Simulation summary

compound	functional	remark	step-foot adsorption energy, E_ads = E(slab+atom) − E(slab) − E(atom) [eV]
single In adatom at a close-packed step of Ir(100)	r²SCAN+rVV10	this method missed its lab check on metal adatoms	-4.917
single Zn adatom at a close-packed step of Nb(110)	RPBE	the same calculation in r2SCAN+rVV10 missed its lab check on metal adatoms; the slab's magnetism may be an artefact	-1.461